Simulation summary

formula; symmetry; system; functional; remark; result
AlH₂(CH₃) adspecies on the Al termination of Al₃Ti(110); -; -; rev-vdW-DF2; -; "shortest bond from adsorbate Al to surface Al 2.65 Å; shortest Al–Ti bond length between adsorbate and surface 2.80 Å; shortest H–Al bond length between adsorbate and surface 1.73 Å; r(Al–C) within the adsorbate 1.97 Å; r(C–H) within the adsorbate 1.10 Å; r(Al–H) within the adsorbate 1.82 Å"
H_i near the a-ZrO₂/a-Al₂O₃ interface; -; 0.6 Å into the amorphous Al2O3 from interface 1, bonded to 1 O at charge +1, bonded to 2 Zr at charge -1; TASK; "one site in one model; the same calculation in HSE06 missed its lab check"; thermodynamic charge-state transition energy (+1/-1) measured from the valence band top of amorphous ZrO₂ 3.25 eV
methylated amorphous SiO₂ as a model for SiOCH, with 2.8 Si–CH₃ nm⁻² and 1.4 OH nm⁻²; -; "reaction [CH3O3S]* + Ru(tmm)(CO)3 → [CH3O3S]Ru(tmm)(CO)2* + CO (Ru(tmm)(CO)3 = tricarbonyl(trimethylenemethane)ruthenium) at a full inhibitor layer of methanesulfonic acid (bound by MeSO3H + OH* → CH3SO3* + H2O; 0.7 per nm²), 1.45 nm² cell"; ωB97M-V//r²SCAN+rVV10; "not checked against measurements; one patch of a glass that a learned potential made; the slab may have a lower form"; "reaction energy to the adsorbed products, relative to the separated reactants 0.86 eV; reaction energy between isolated reactants and isolated products 0.93 eV"
reaction OH* → H* + O* on Al-terminated RuAl(100) precovered with 20.5 O per nm²; -; 1.07 nm² cell; r²SCAN+rVV10//rev-vdW-DF2; "the same calculation in rev-vdW-DF2 missed its lab check on clean surfaces' barriers; the layer has a lower arrangement that the search missed; the barrier may be too high, as the path starts above the reactants' lowest state; the saddle has no imaginary mode on a rigid slab; the surface itself rearranges; may include a further rebuilding of the surface"; change in transition-state energy from the clean surface, with both energies relative to the gas 0.15 eV
Si–O cleavage reaction of Si(OH)₂F-OH with HF₂⁻ (solvent: water); -; 3 further explicit waters, etchant at 1 mol/L, associative path; r²SCAN-D4/SMD//B3LYP-D4; this method missed its lab check; ΔGPC relative to isolated reactants (T = 25 °C) -19.3 kJ mol⁻¹
adsorbate-free buckled-dimer Si(100)-p(2×2) surface; -; one impact of a neutral 5 eV F atom, incident along the normal, on a line that passes 1.79 Å from Si at the top and 0.84 Å from Si 1.4 Å below the top, slab at 0 K, at the moment of the greatest force on the projectile; r²SCAN+rVV10 on r²SCAN geometries; "not checked against measurements; one trajectory, not a mean"; potential energy referenced to the undisturbed surface and a distant projectile -0.92 eV
O vacancy with added N near the amorphous HfO₂/amorphous In₂O₃ interface; -; 0.0 Å into the amorphous HfO2 from interface 1; hybrid DFT (HSE06); "one site in one model; a metastable level; includes a wider rearrangement of the stack; this method missed its lab check"; "thermodynamic charge-state transition energy (+3/+2) measured from the valence band top of amorphous In₂O₃ 1.85 eV; thermodynamic charge-state transition energy (+2/+1) measured from the valence band top of amorphous In₂O₃ 1.85 eV"
isolated neutral K–Te atom pair; -; lowest electronic state found, relative to the separate atoms; scalar-relativistic MP2; not checked against measurements; "interaction energy at a separation of 2 Å 4.005 eV; interaction energy at a separation of 2.2 Å 1.048 eV; interaction energy at a separation of 2.4 Å -0.552 eV; interaction energy at a separation of 2.6 Å -1.363 eV"
Co(cyclo[CCHCHCHCH]) adsorbed on Co/Si-terminated CoSi(100) precovered with 15.4 Si per nm²; -; 1.17 nm² cell; optB88-vdW//rev-vdW-DF2; "the same calculation in rev-vdW-DF2 missed its lab check on clean surfaces; the surface itself rearranges"; "formation energy (reference species: Co(s), CH₄(g), H₂(g)) 4.46 eV; ΔE_ads relative to the clean surface (positive = weaker adsorption) -0.70 eV"
low-density amorphous InGaZnO₄ (5.24 g/cm³); -; "O atom (neighbours Zn at 1.95 Å (which has 4 O), Zn at 1.95 Å (4 O), In at 2.16 Å (5 O), In at 2.29 Å (4 O); 4.57 Å from the defect) at an O vacancy holding one H (charge 0; as H on metal; the missing O was bonded to 1 In, 1 Ga and 1 Zn; nearest metals Zn at 1.9 Å, In at 2.3 Å, Ga at 3.2 Å, In at 3.7 Å and In at 3.8 Å)"; DFT (r2SCAN); "a learned potential made the glass; it may ionize in a larger cell; this form is never the stable one in HSE06"; "s-channel spin population in the atom's projector augmented-wave sphere 0.010 electrons; on-site p spin magnetisation within the PAW radius 0.003 electrons"
F at the Rh(111)/β-Si₃N₄(0001) coincidence interface; -; one solute atom per 1.56 nm², matched at 25:3 surface cells, rotated by 30°, Si3N4 strained by 2% and 2%; RPBE; "the same calculation in r2SCAN missed its lab check; an idealized interface, with no sites tried inside the Si3N4"; Rice-Wang strengthening energy per solute atom (positive = strengthening, negative = embrittling), solute remaining on the Rh surface -0.51 eV
4H-SiC; P63mc; Pt on Si's site, in its lowest form at each charge; DD-r²SCAN; not checked against measurements; "relaxation volume for q = +1, EF at the VBM 6.1 Å^3; charge-state +1 relaxation volume, Fermi level pinned to the conduction band edge 6.6 Å^3; strain derivative of the defect formation energy, dE_f/dε, for biaxial tension in the (001) plane, q = +1, EF at the VBM -130 meV/%; dE^f/dε under [100] uniaxial tension, charge state +1, EF = EV -52 meV/%"
perovskite CaHfO3; -; (001) film at -2% biaxial strain, space group P21/m, pseudocubic axes a ≤ b, single domain at 0 K and fixed strain; DFT (LDA); not checked against measurements; "mean static relative permittivity 26.7; through-thickness static relative permittivity 28.2; total (electronic + ionic) dielectric constant along a 19.2; static dielectric tensor component εbb 32.6; εc(0) 28.2"
amorphous Si3N4 with 4.3 NH2 and 4.3 NH per nm², carrying the product of Mo(C6H6)2 → Mo(C6H6)* + C6H6; -; reaction Mo(C6H6)* + H2 → MoH(C6H6·H)*, 1.16 nm² cell, gas at 10 Pa; transition-state theory on r²SCAN+rVV10; "not checked against measurements; a lower path may exist; its edge-sharing tetrahedra may be unusually reactive; its electronic state is in doubt; one patch of a glass that a learned potential made; the precursor's own reaction is doubtful; the slab has a lower form; with estimated vibrations"; log10 of the back-reaction rate constant in s⁻¹ at 250 °C 7.0
NiAl; Pm-3m; ledge along [011] on the (100) surface terminated by the Al layer, unreconstructed, one layer high, from the vicinal (2 -1 1) surface with terraces 4.0 Å wide, second lowest-energy edge termination in PBEsol at midway chemical potentials, whose least coordinated atom is Ni with 8 neighbours, with 1 fewer Al atom per period than the crystal and its terraces would have, for the Al atom with 8 neighbours within 2.98 Å; DFT-PBEsol; -; "outward displacement from the bulk position normal to the vicinal surface -0.05 Å; mean bond strain with respect to the bulk crystal -0.8 %"
near-surface F out-diffusion in tetragonal MoSi₂(112) (Si-terminated); -; 1.2 F atoms/nm², from its most stable site up to 2.15 Å deep to that on the surface; RPBE on rescaled rev-vdW-DF2 geometries; "not checked against measurements; a host atom moved far off its site; the saddle leads to a state with a displaced host atom"; overall barrier height excluding zero-point energy 0.89 eV